CoPdB2 in Pmc21; SevenNet-l3i5 (machine-learned potential); shear modulus (VRH average): 63.28 GPa; E_Hill: 173.5 GPa; Poisson's ratio (Hill): 0.371; isotropic aggregate VP: 6.090 km s⁻¹; transverse elastic wave velocity in the polycrystal: 2.758 km s⁻¹; Debye temperature from elastic constants: 439.8 K
Sc2MnCuC in P4/mmm; r2SCAN (remark: not the ground state; doubtful); shear modulus (VRH average): 73.45 GPa; E_Hill: 178.8 GPa; C11: 243.1 GPa; C12: 29.36 GPa; C13: 43.82 GPa; C33: 228.1 GPa
A15 Nb3Au; HSEsol (remark: doubtful: the k-mesh, or the interpolation on it, may be too coarse); shear modulus (VRH average): 54.14 GPa; E_Hill: 149.4 GPa; C11: 355.2 GPa; C12: 132.6 GPa; C44: 31.88 GPa
Cd6S5Se in P31m; PET-OMat-S (machine-learned potential); shear modulus (VRH average): 16.80 GPa; E_Hill: 45.45 GPa; C11: 74.77 GPa; C12: 42.83 GPa; C13: 35.88 GPa; C33: 83.17 GPa
Cu2ZnSnS2Se2 in Fmm2; PET-MAD-S 1.6 (machine-learned potential); shear modulus (VRH average): 27.36 GPa; E_Hill: 72.13 GPa; Poisson's ratio (Hill): 0.318; isotropic aggregate VP: 4.458 km s⁻¹; transverse elastic wave velocity in the polycrystal: 2.303 km s⁻¹; Debye temperature from elastic constants: 276.3 K
In3AlO in Pm-3m, on the lattice of Sc3AlO; MACE-MPA-0 (machine-learned potential); shear modulus (VRH average): 42.71 GPa; E_Hill: 86.91 GPa; C11: 126.0 GPa; C12: -17.99 GPa; C44: 29.68 GPa; Poisson's ratio (Hill): 0.017
Ti2CoCuAl4 in R-3m; SevenNet-l3i5 (machine-learned potential); shear modulus (VRH average): 22.91 GPa; E_Hill: 64.66 GPa; C11: 153.3 GPa; C12: 113.4 GPa; C13: 81.51 GPa; C33: 234.4 GPa
Fe2Pd3Ni3 in Pmmm; EAM (force field); shear modulus (VRH average): 48.40 GPa; E_Hill: 131.3 GPa; Poisson's ratio (Hill): 0.357; isotropic aggregate VP: 4.693 km s⁻¹; transverse elastic wave velocity in the polycrystal: 2.215 km s⁻¹; Debye temperature from elastic constants: 317.5 K
HfWSi2C4 in P3m1, P3m1 ordering, 30% unlike pairs; PET-OMAD-S (machine-learned potential); shear modulus (VRH average): 67.15 GPa; E_Hill: 180.8 GPa; C11: 326.1 GPa; C12: 119.4 GPa; C13: 127.4 GPa; C33: 370.0 GPa
Co5Pd in P-3m1; EAM (force field); shear modulus (VRH average): 58.84 GPa; E_Hill: 159.0 GPa; C11: 275.5 GPa; C12: 135.8 GPa; C13: 118.8 GPa; C33: 304.4 GPa
MnAl in Pm-3m; r2SCAN (remark: doubtful: the cell is unstable against strain in DFT); shear modulus (VRH average): 52.85 GPa; E_Hill: 134.5 GPa; C11: 117.8 GPa; C12: 89.00 GPa; C44: 116.0 GPa; Poisson's ratio (Hill): 0.273
Fe3Co3Cu4 in P3m1; EAM (force field); shear modulus (VRH average): 43.08 GPa; E_Hill: 117.4 GPa; C11: 209.8 GPa; C12: 139.9 GPa; C13: 80.01 GPa; C33: 268.1 GPa
Co2PdFe4 in I4mm; MACE-MPA-0 (machine-learned potential); shear modulus (VRH average): 80.22 GPa; E_Hill: 209.6 GPa; C11: 244.3 GPa; C12: 140.1 GPa; C13: 153.8 GPa; C33: 237.4 GPa
FeCoPd4Cu10 in C2/m; PET-OMat-S (machine-learned potential); shear modulus (VRH average): 38.73 GPa; E_Hill: 107.0 GPa; Poisson's ratio (Hill): 0.381; isotropic aggregate VP: 4.614 km s⁻¹; transverse elastic wave velocity in the polycrystal: 2.021 km s⁻¹; Debye temperature from elastic constants: 289.9 K
Ca3CePd4 in P4/mmm; MACE-MPA-0 (machine-learned potential); shear modulus (VRH average): 22.27 GPa; E_Hill: 59.10 GPa; C11: 86.17 GPa; C12: 42.03 GPa; C13: 42.92 GPa; C33: 85.03 GPa
RuAlCo in Pmm2; PET-OMat-S (machine-learned potential) (remark: not the ground state); shear modulus (VRH average): 111.9 GPa; E_Hill: 282.8 GPa; Poisson's ratio (Hill): 0.264; isotropic aggregate VP: 6.480 km s⁻¹; transverse elastic wave velocity in the polycrystal: 3.670 km s⁻¹; Debye temperature from elastic constants: 524.0 K